tetragonal BaCu2O2 (I4_1/amd) / HSE06 / computed band gap: 2.60 eV
tetragonal MnRhSb (P4/nmm) / PBE / computed band gap: 0.00 eV
cubic Ra2LaPaO6 (Fm-3m) / r2SCAN / energy of formation: -3.48 eV per atom
tetragonal argentous oxide (Ag2O) (P4_2/mmc) / PBE / net moment: 0.00 μB per atom
tetragonal SrPd3P (P4/nmm) / r2SCAN / volume: 18.6 Å³ per atom
tetragonal KLi2AlH6 (I4/mmm) / r2SCAN / net moment: 0.00 μB per atom
tetragonal Sc2RhIr4AlB2 (P4/mbm), compare: elements / LDA / volume in LDA: 12.74 Å³ per atom / formation energy in LDA: -0.961 eV per atom
trigonal Ba3SrNb2O9 (P-3m1) / r2SCAN / bulk modulus: 97 GPa
tetragonal U4Rh2C3 (P4/mmm) / PBE / volume: 16.1 Å³ per atom
monoclinic VB3O6 (P2_1/m) / r2SCAN+U (remark: the magnetic order is undecided) / largest atomic moment: 1.59 μB / magnetisation: 0.20 T / lead of parallel spins over the best other order: 0.0 meV per magnetic atom
Sr2LuTaO6 (Fm-3m) / HSE06 / computed least direct gap: 5.11 eV
hexagonal KLiOs2O6 (P6_3/mmc) / r2SCAN / magnetisation μ0M in r2SCAN: 0.00 T